DFT results

Formula & Symmetry & System & Theory & avg. m_h* at the G0W0 level [m_e] \\
\hline
chalcopyrite lithium indium diselenide & - & - & G₀W₀@r2SCAN, with spin-orbit coupling where it matters, averaged at 300 K, over all directions & 0.894 \\
La2MgO4 & Cmce & start: r²SCAN, carriers: holes & G₀W₀@r2SCAN, with spin-orbit coupling where it matters, averaged at 300 K, over all directions & 3.29 \\
aluminum arsenite & R-3, no. 148 & - & G₀W₀@r2SCAN, with spin-orbit coupling where it matters, averaged at 300 K, over all directions & 1.247 \\
Ag2HgGeSeS3 & Cm, no. 8 & - & G₀W₀@r2SCAN, with spin-orbit coupling where it matters, averaged at 300 K, over all directions & 0.807 \\
Na2AuAs (sodium gold arsenide) & Cmcm, no. 63 & start: r²SCAN, carriers: holes & G₀W₀@r2SCAN, with spin-orbit coupling where it matters, averaged at 300 K, over all directions & 0.33 \\
Cd3Te2Se & Imm2, no. 44 & start: r²SCAN, carriers: holes & G₀W₀@r2SCAN, with spin-orbit coupling where it matters, averaged at 300 K, over all directions & 0.452 \\
AgIn2AsTe2 & I-4m2, no. 119 & - & G₀W₀@r2SCAN, with spin-orbit coupling where it matters, averaged at 300 K, over all directions & 0.382 \\
rock-salt scandium nitride & Fm-3m, no. 225 & - & G₀W₀@r2SCAN, with spin-orbit coupling where it matters, averaged at 300 K, over all directions & 0.551 \\